According to DFT-PBEsol, wurtzite GaN with 8.33% Ca and 8.33% Si on the cation sublattice ((0001) film at 0% biaxial strain, one quasi-random Ga40Ca4Si4N48 cell, single domain) (remark: the same calculation in r2SCAN+rVV10 missed its lab check) has a piezoelectric strain coefficient d$_{33}$,f of a clamped thin film, normal to the film plane of 2.39 pm/V.
According to DFT (LDA), polar orthorhombic (Pca21) HfO2 with Lu on 6.25% of the cation sites and compensating vacancies on 1.56% of the O sites ((111) film at 0% biaxial strain, one quasi-random Hf30Lu2O63 cell, single domain, axis 1 the long one and 3 along the polarization as counted from fluorite) (remark: not checked against measurements) has a piezoelectric strain coefficient d$_{33}$,f of a clamped thin film, normal to the film plane of -1.21 pm/V.
According to DFT-HSE06, cadmium-doped wurtzite ZnS (50% of cation sites) (stress-free, one quasi-random Zn24Cd24S48 cell, single domain) (remark: not checked against measurements) has a clamped-film piezoelectric coefficient d33,f along c of 2.57 pm/V.
At the DFT-r2SCAN level, polar orthorhombic (Pca21) HfO$_{2}$ with Y on 12.5% of the cation sites and compensating vacancies on 3.12% of the O sites ((111) film at -2% biaxial strain, one quasi-random Hf28Y4O62 cell, single domain, axis 1 the long one and 3 along the polarization as counted from fluorite) (remark: not checked against measurements) shows a piezoelectric strain coefficient d$_{33}$,f of a clamped thin film, normal to the film plane of -2.32 pm/V.
At the r2SCAN+rVV10 level, wurtzite GaN with 8.33% Ca and 8.33% Ti on the cation sublattice ((0001) film at 0% biaxial strain, one quasi-random Ga40Ca4Ti4N48 cell, single domain) (remark: this method missed its lab check) shows a piezoelectric strain coefficient d$_{33}$,f of a clamped thin film, normal to the film plane of 3.72 pm/V.
At the r2SCAN+rVV10 level, Ca,Mo-codoped polar orthorhombic ZrO$_{2}$ (Pca2₁) with 6.25% Ca and 6.25% Mo on the cation sites (stress-free, one quasi-random Zr28Ca2Mo2O64 cell, single domain, axis 1 the long one and 3 along the polarization as counted from fluorite) (remark: not checked against measurements) shows a clamped-film piezoelectric coefficient d33,f along c of -6.19 pm/V.
According to DFT-r2SCAN, cadmium-doped wurtzite ZnO (8.33% of cation sites) ((0001) film at 0% biaxial strain, one quasi-random Zn44Cd4O48 cell, single domain) (remark: the same calculation in r2SCAN+rVV10 missed its lab check) has a piezoelectric strain coefficient d$_{33}$,f of a clamped thin film, normal to the film plane of 6.28 pm/V.
At the r2SCAN+rVV10 level, Si,Sn-codoped polar orthorhombic HfO$_{2}$ (Pca2₁) with 6.25% Si and 6.25% Sn on the cation sites (stress-free, one quasi-random Hf28Si2Sn2O64 cell, single domain, axis 1 the long one and 3 along the polarization as counted from fluorite) (remark: not checked against measurements; the polar phase is strongly distorted) shows a clamped-film piezoelectric coefficient d33,f along c of -8.14 pm/V.
According to DFT-r2SCAN, polar orthorhombic (Pca21) Hf$_{0.5}$Zr$_{0.5}$O$_{2}$ with Sr on 6.25% of the cation sites and compensating vacancies on 3.12% of the O sites ((001) film at +2% biaxial strain, one quasi-random Hf15Zr15Sr2O62 cell, single domain, axis 1 the long one and 3 along the polarization as counted from fluorite) (remark: not checked against measurements) has a piezoelectric strain coefficient d$_{33}$,f of a clamped thin film, normal to the film plane of -6.31 pm/V.